{"compound": "Na2SrP4O12", "space_group": "P4/nbm", "system": "at 300 kelvin", "method": "r2SCAN", "median free path of the heat carriers [nm]": 8.0, "median heat-carrier lifetime [ps]": 3.3}
{"compound": "GdCu3Fe4O12", "space_group": "Im-3", "system": "at 600 K", "method": "r2SCAN+U", "median free path of the heat carriers [nm]": 16, "thermal-conductivity-weighted median phonon group velocity [km/s]": 3.6, "median heat-carrier lifetime [ps]": 4.6}